Computed values

compound  case  functional  remark  energetically favored charge state with E$_{F}$ at the VBM of silicon [e]  charge state of lowest formation energy at the Si conduction band minimum [e]
H interstitial near the Si(001) interface with SiO$_{2}$  2.7 Å into the amorphous SiO2 from interface 1, bonded to 1 O at charge +1, bonded to 1 Si at charge -1  HISS  one site in one model; shallow levels aren't counted; its depth differs with its charge  1  -1